DFT results

reaction SiHI3* → SiHI2* + I* on Si-terminated ZrSi2(021) (axes c < a < b) by harmonic transition-state theory on RPBE//rev-vdW-DF2 (remark: no saddle, as the path falls straight to the products) -> log10 of the backward rate constant in s⁻¹ (300 °C, per site at unit coverages) -3.5, log10 of the reaction probability per collision from the gas (300 °C) -10.3
the reaction RuO(CH2CHCHCH2)* → RuO* + CH2CHCHCH2* on Ru(10-15) by harmonic transition-state theory on optB88-vdW//rev-vdW-DF2 (remark: the same calculation in rev-vdW-DF2 missed its lab check on barriers; the path may not begin at the reactant's pose; no saddle, as the path falls straight to the products) -> log10 of the backward rate constant in s⁻¹ (300 °C, per site at unit coverages) 5.5
the reaction Al(CH3CH(CH2)CH3)(Cp)* → Al(Cp)* + CH3CH(CH2)CH3* on Al-terminated θ-CuAl2(001) by harmonic transition-state theory on optB88-vdW//rev-vdW-DF2 (remark: the same calculation in rev-vdW-DF2 missed its lab check on barriers; the path may not begin at the reactant's pose) -> log10 of the backward rate constant in s⁻¹ (300 °C, per site at unit coverages) 9.5
the reaction AlH3I* → AlH2I* + H* on Cu(111) by harmonic transition-state theory on optB88-vdW//rev-vdW-DF2 (remark: the same calculation in rev-vdW-DF2 missed its lab check on barriers; the path may not begin at the reactant's pose; the saddle is mainly another motion than the bond's breaking) -> log10 of the backward rate constant in s⁻¹ (300 °C, per site at unit coverages) 10.6
SiClI3* → SiI3* + Cl* on Co/Si-terminated CoSi(100) by harmonic transition-state theory on RPBE//rev-vdW-DF2 -> log10 of the backward rate constant in s⁻¹ (300 °C, per site at unit coverages) 0.9, log10 of the reaction probability per collision from the gas (300 °C) -3.0
decomposition of adsorbed Al(iPr-amd)I2 to adsorbed AlI2 and adsorbed N,N'-diisopropylacetamidinate on the CoAl(110) surface terminated by both aluminum and cobalt, iPr-amd: N,N'-diisopropylacetamidinate by harmonic transition-state theory on optB88-vdW//rev-vdW-DF2 (remark: the same calculation in rev-vdW-DF2 missed its lab check on barriers; a bond is so stretched that an adsorbate may be little more than its pieces; only an estimate, as no saddle converged; further bonds break past the saddle) -> log10 of the backward rate constant in s⁻¹ (300 °C, per site at unit coverages) -9.3
MoF6* + B* → MoF5* + BF* step on the (110) surface of Mo by harmonic transition-state theory on RPBE//rev-vdW-DF2 (remark: further bonds break past the saddle) -> log10 of the backward rate constant in s⁻¹ (300 °C, per site at unit coverages) -10.5
SiHCH2CHCH2* dissociation into CH2CHCH2* and SiH* on the Ni/Si-terminated NiSi(111) surface by harmonic transition-state theory on r2SCAN+rVV10//rev-vdW-DF2 (remark: the same calculation in rev-vdW-DF2 missed its lab check on barriers) -> log10 of the backward rate constant in s⁻¹ (300 °C, per site at unit coverages) -3.4
reaction TiCl4* + Al* → TiCl3* + AlCl* on Al-terminated γ-TiAl(110) by harmonic transition-state theory on RPBE//rev-vdW-DF2 (remark: may include the slab's own magnetism; the saddle is only one stage's, and another may be higher; DFT didn't follow the whole path) -> log10 of the backward rate constant in s⁻¹ (300 °C, per site at unit coverages) 3.3
O loss from CO2* to give CO* and O* on the Si-terminated (10-11) facet of hexagonal-phase MoSi2 by harmonic transition-state theory on RPBE//rev-vdW-DF2 -> log10 of the backward rate constant in s⁻¹ (300 °C, per site at unit coverages) 0.2, log10 of the reaction probability per collision from the gas (300 °C) -7.2
SiI2N(CH3)2* → SiIN(CH3)2* + I* on the Si-terminated TaSi2(10-12) surface by harmonic transition-state theory on RPBE//rev-vdW-DF2 (remark: the surface itself rearranges) -> log10 of the backward rate constant in s⁻¹ (300 °C, per site at unit coverages) 5.8
decomposition of surface-bound BH2Cl to surface-bound BHCl and hydrogen adatom on Rh(211) by harmonic transition-state theory on rev-vdW-DF2 (remark: this method missed its lab check on barriers) -> log10 of the backward rate constant in s⁻¹ (300 °C, per site at unit coverages) 9.3, log10 of the reaction probability per collision from the gas (300 °C) 0.0
reaction cyclo[C(CH2CH3)(SiH3)CHCHCHCH]* → cyclo[C(CH2CH3)(SiH2)CHCHCHCH]* + H* on Si-terminated NiSi2(111) by harmonic transition-state theory on RPBE//rev-vdW-DF2 -> log10 of the backward rate constant in s⁻¹ (300 °C, per site at unit coverages) 3.7, log10 of the reaction probability per collision from the gas (300 °C) -14.5
the reaction Ta(CH3)Cl4* → TaCl4* + CH3* on Al-terminated Al3Ta(110) by harmonic transition-state theory on r2SCAN+rVV10//rev-vdW-DF2 (remark: the same calculation in rev-vdW-DF2 missed its lab check on barriers; the program warned about an electronic state) -> log10 of the backward rate constant in s⁻¹ (300 °C, per site at unit coverages) -1.0
SiHN(CH3)2* → SiN(CH3)2* + H* on the Si-terminated NbSi2(10-12) surface by harmonic transition-state theory on r2SCAN+rVV10//rev-vdW-DF2 (remark: the same calculation in rev-vdW-DF2 missed its lab check on barriers) -> log10 of the backward rate constant in s⁻¹ (300 °C, per site at unit coverages) 8.6
surface step cyclo[CH(SiH)CHCHCHCH]* → (Cp)* + SiH* on the Si-terminated C54-TiSi2(111) surface by harmonic transition-state theory on r2SCAN+rVV10//rev-vdW-DF2 (remark: the same calculation in rev-vdW-DF2 missed its lab check on barriers; the surface itself rearranges) -> log10 of the backward rate constant in s⁻¹ (300 °C, per site at unit coverages) 7.6